First-principles data

When Cu1 Rh2 (I4/mmm, no. 139) is calculated with WC+SOC, the DOS near E_F (about ±0.2 eV) is 1.428 states/eV per atom and the Fermi-surface average of v_F is 3.088 10⁵ m/s.
We ran MVS on Ge1 Sb1 Te3 (P21/m, no. 11) (at 0.5 GPa) (remark: doubtful) and found that its DOS near E_F (about ±0.2 eV) is 0.471 states/eV per atom.
When Ba1 Ga2 Pd3 (P6/mmm, no. 191) is calculated with DFT (r2SCAN), the DOS near E_F (about ±0.2 eV) is 0.264 states/eV per atom, the Drude plasma energy ħω_p averaged over directions is 4.737 eV, the in-plane Drude plasma frequency is 2.454 eV, the ω_p ∥ c is 7.435 eV, the direction-averaged resistivity scaling figure of merit (ρ_0λ) is 21.46 10⁻¹⁶ Ω m² and the in-plane ρ_0 × λ (⊥ c) is 60.29 10⁻¹⁶ Ω m².
We ran BEEF-vdW on SrPbCu2P2 (P-3m1) and found that its DOS near E_F (about ±0.2 eV) is 0.234 states/eV per atom.